First-principles data

Formula & Symmetry & Theory & Remark & Formation energy [eV per atom] \\
\hline
ScAsTe & P4/nmm & HSE06 & - & -1.1 \\
NpBi & Fm-3m & PBEsol & - & 0.4 \\
Cs2Ag3I2Br3 & C2/m & SevenNet-0 (machine-learned potential) & - & -1.0 \\
La$_{5}$ScSb$_{6}$ & C2/m & PBEsol & - & -1.2 \\
MgZn$_{3}$Se$_{4}$ & P-4m2 & r2SCAN & - & -1.0 \\
W3VS6Se2 & P3m1 & rVV10 & - & -0.8 \\
Na$_{5}$HF$_{4}$ & C2/m & PET-MAD-S 1.6 (machine-learned potential) & - & -2.4 \\
BaGe$_{2}$ (barium digermanide) & P6/mmm & MACE-MPA-0 (machine-learned potential) & - & -0.5 \\
HfAl$_{4}$C$_{5}$ & R-3m & SevenNet-l3i5 (machine-learned potential) & - & 0.3 \\
BaSr$_{4}$Y$_{4}$ & I4/mmm & vdW-DF3-opt2 & - & 0.2 \\
LiRuNiGa & F-43m & HSE06 & - & -0.2 \\
TaPt6Sb & P4/mmm & r2SCAN & - & -0.4 \\
AgCu$_{2}$AsTe$_{3}$S & Cm & PBEsol & - & 0.0 \\
Ni$_{5}$GeSi & P4/mmm & HSE06 & doubtful: it includes the strain energy of another functional's geometry & -0.4 \\
BaAg$_{4}$Se$_{3}$ & Cmcm & optPBE-vdW & doubtful: it includes the strain energy of another functional's geometry & -0.6 \\
Sc$_{2}$SnTe & I-42d & HSE06 & doubtful: it includes the strain energy of another functional's geometry & -0.5 \\